formula; symmetry; case; method; calculated band gap [eV]
Rh₃NiAl₆; #38; at a pressure of 4 GPa; HSE; 0.00
Zr3Te2; I4/mmm; -3% biaxial strain in the (001) plane; MS-PBEl; 0.00
BaFePtP₂; #22; -; HSE; 0.00
Hg₃Zn₃SSe₅; #156; under biaxial strain of +2.4% in the (0001) plane; HSE; 0.63